Ag8Ge, (100)-cut slab, about 9 Å thick, with Au for the outermost Ag | DFT (LDA) (remark: doubtful) | density of states within about 0.2 eV of the Fermi level: 0.235 states/eV per atom
Ta4NiP (P4/mcc), (101) slab, 3.8 Å film | DFT-PBEsol | density of states within about 0.2 eV of the Fermi level: 0.941 states/eV per atom
YSc2PtGa3Ge2 (Amm2), (010) slab, 11.9 Å film | r²SCAN+SOC | density of states within about 0.2 eV of the Fermi level: 0.188 states/eV per atom
Hf2Au3Cu (P4mm) | r²SCAN+rVV10 | density of states within about 0.2 eV of the Fermi level: 0.462 states/eV per atom
YPd2Sb (P63/mmc) | DFT-HSE06 | density of states within about 0.2 eV of the Fermi level: 0.452 states/eV per atom
Mg3Y3Zn2Al (P-62m) | HISS | density of states within about 0.2 eV of the Fermi level: 0.365 states/eV per atom
SrScAs (I4/mmm) | r²SCAN+SOC | density of states within about 0.2 eV of the Fermi level: 1.067 states/eV per atom
Au2GaSn2 (Cmc21), (010) slab, 19.4 Å film | DFT-HSE06 | density of states within about 0.2 eV of the Fermi level: 0.235 states/eV per atom
Pt2Al (Pnma), (100) surface, 10.8 Å film | DFT (LDA) | density of states within about 0.2 eV of the Fermi level: 0.415 states/eV per atom
HfIrAl2 (Cmcm), (010) slab, 9.6 Å film | DFT-PBEsol | density of states within about 0.2 eV of the Fermi level: 0.477 states/eV per atom
Mg3Pd2In (P4/mmm), (110) slab, 6.6 Å film | rev-vdW-DF2 | density of states within about 0.2 eV of the Fermi level: 0.308 states/eV per atom
Mg3La3Pt2Pd (P-62m) | DFT (LDA) | density of states within about 0.2 eV of the Fermi level: 0.746 states/eV per atom
TaTe2Br2 (C2/m), (110) slab, 11.1 Å film | DFT-r2SCAN | density of states within about 0.2 eV of the Fermi level: 0.436 states/eV per atom
iron diindium tetrasulfide (FeIn2S4) (I-42m), (101) slab, 4.9 Å film | DFT-PBEsol | density of states within about 0.2 eV of the Fermi level: 0.595 states/eV per atom | spin polarisation near the Fermi level: -100 % | largest spin moment on one atom: 3.091 μB
NbCo4Al5 (P4/mmm) | DFT-PBEsol | density of states within about 0.2 eV of the Fermi level: 0.522 states/eV per atom | shear modulus (Hill average): 110.1 GPa | Young's modulus (Hill average): 274.9 GPa | elastic constant C11: 309.9 GPa | elastic constant C12: 115.9 GPa | elastic constant C13: 131.7 GPa
YCo4Sn6 (I-42m), (001) slab, 9.3 Å film | r²SCAN+rVV10 | density of states within about 0.2 eV of the Fermi level: 0.649 states/eV per atom
YScIrZn (F-43m), (110) surface, 9.5 Å film | vdW-DF3-opt1 | density of states within about 0.2 eV of the Fermi level: 0.820 states/eV per atom
HfAu2Al (P63/mmc), (10-10) slab, 11.4 Å film | HISS (remark: doubtful) | density of states within about 0.2 eV of the Fermi level: 0.334 states/eV per atom
Pt2Au (P-3m1) | rVV10+SOC | density of states within about 0.2 eV of the Fermi level: 1.139 states/eV per atom | mean Fermi velocity: 3.662 10⁵ m/s
NbW5Mo4 (P4/mmm) | TASK (remark: doubtful) | density of states within about 0.2 eV of the Fermi level: 0.522 states/eV per atom
Au3Cu2 (C2/m) | DFT-HSE06 | density of states within about 0.2 eV of the Fermi level: 0.226 states/eV per atom
MgSc4AgZn2 (R-3m), (11-20) slab, 7.2 Å film | DFT-PBEsol | density of states within about 0.2 eV of the Fermi level: 1.218 states/eV per atom
BaCu2Si (P63/mmc), (10-10) slab, 10.7 Å film | DFT-r2SCAN | density of states within about 0.2 eV of the Fermi level: 0.334 states/eV per atom
MgZr6Bi2 (P-62m) | DFT-PBEsol | density of states within about 0.2 eV of the Fermi level: 0.705 states/eV per atom | shear modulus (Hill average): 43.81 GPa | Young's modulus (Hill average): 114.9 GPa | elastic constant C11: 163.3 GPa | elastic constant C12: 77.93 GPa | elastic constant C13: 80.61 GPa
MgY2Cu2 (P4/mbm), (100) slab, 7.6 Å film | DFT-HSE06 (remark: doubtful) | density of states within about 0.2 eV of the Fermi level: 0.642 states/eV per atom
MnCo3 (P-6m2), (11-20) surface, 3.7 Å film | DFT-HSE06 | density of states within about 0.2 eV of the Fermi level: 0.207 states/eV per atom | spin polarisation near the Fermi level: 24.49 %
Ag3Te (P63/mmc), (0001) slab, 7.1 Å film | DFT-r2SCAN | density of states within about 0.2 eV of the Fermi level: 0.273 states/eV per atom
SrPdZnGa2 (I-4m2), (100) slab, 8.7 Å film | DFT-r2SCAN (remark: doubtful) | density of states within about 0.2 eV of the Fermi level: 0.553 states/eV per atom
platinum (Pt) (I4/mmm), (110) slab, 16.6 Å film | DFT-PBEsol | density of states within about 0.2 eV of the Fermi level: 1.182 states/eV per atom
IrCo (R-3m), (10-11) surface, 9.1 Å film | DFT-PBEsol (remark: doubtful: this method may have relaxed the cell to another structure than the given one) | density of states within about 0.2 eV of the Fermi level: 1.290 states/eV per atom | spin polarisation near the Fermi level: -22.71 % | largest spin moment on one atom: 1.725 μB
Pd3Sb2 (Ibam), (010) slab, 10.9 Å film | DFT-HSE06 | density of states within about 0.2 eV of the Fermi level: 0.352 states/eV per atom
RhIn2 (Fm-3m), (111) surface, 14.5 Å film | DFT-HSE06 (remark: doubtful) | density of states within about 0.2 eV of the Fermi level: 0.493 states/eV per atom